Computed values

formula; symmetry; system; theory; remark; result
Sr2(CN2)F2; P-3m1; at 300 kelvin; r2SCAN; -; "median heat-carrier speed in the least thermally conductive direction 2.1 km/s; median lifetime of the phonons responsible for heat conduction along the hardest heat-flow direction 8.2 ps"
Sc4FePd3; P4/mmm; -; r2SCAN; -; "Curie temp. 694 K; mean-field transition temperature T_MF 973 K; Weiss temperature 973 K; magnon bandwidth 618 meV"
WMo2Se2S4; P3m1; -; r²SCAN+rVV10 shifted to the HSE06 gap; -; optical absorption edge at 10 μm⁻¹ (direct transitions only) 2.32 eV
ullmannite-type BiIrSe; -; Mössbauer signal from 193Ir nuclei; r2SCAN; -; "quadrupole splitting ΔE_Q of Ir -0.72 mm/s; Ir-site V_zz -4.64 ×10²¹ V/m²; asymmetry parameter η of the Ir EFG tensor 0.00"
FrCuMnF6; P-1; -; r²SCAN+U; -; "electron density-of-states effective mass 5.5 m0; effective density of states at the conduction band edge at room temperature 3.2e+20 cm^-3; gap to the next-higher conduction band in the same spin channel 0.33 eV; E_CBM(opposite spin) − E_CBM 0.08 eV; valence-band hole effective mass 22 m0; hole DOS mass m_dh 11 m0"
CrRh3; Pm-3m; Cr 2p core electrons, reference: chromium, in space group 229; r2SCAN; -; binding energy below the Fermi energy 573.31 eV
Rb2CuFeCl6; Fm-3m; -; r²SCAN+U shifted to the HSE06 gap; -; refractive index at 589 nm 3.09
BaTi5O11 (barium pentatitanate); P21/c; -; r2SCAN; -; "effective mass of the electron polaron 10 m0; m_pol (holes) 9.0 m0"
CuCdAlTe3; Cm; F on Te's site, site 2a at 0.83 0 0.61; HSE06; -; "(+1/-1) thermodynamic transition level above the valence band edge 0.76 eV; (+1/-1) thermodynamic transition level below the conduction band edge 0.75 eV"
LaIrSi; P63/mmc; -; r2SCAN; -; "magnitude of C_Q(Ir) 432 MHz; highest pure quadrupole resonance frequency of iridium 216 MHz"
Cr2(SO4)3 (chromium(III) sulphate); R-3; at 600 kelvin; r²SCAN+U; -; "median mean free path (MFP) of heat-conducting phonons 5.7 nm; median group velocity of heat-carrying phonons 2.9 km/s; median relaxation time of heat-carrying phonons 2.0 ps"
SbAsTeSe2; R3m; -; r²SCAN with spin–orbit coupling; The undoped crystal's own electrons and holes change the coefficient by 10 μV/K or more up to 10¹⁹ per cm³ at 600 K and up to 10²⁰ at 900 K, and the second set's often at heavier doping and lower temperature too. Those values hang on the gap, and on giving electrons and holes the same relaxation time. r2SCAN usually makes a gap too narrow. HSE06 gives these bands a gap of 0.32 eV; "intrinsic S at 600 K -15 uV/K; intrinsic S at 900 K -7 uV/K"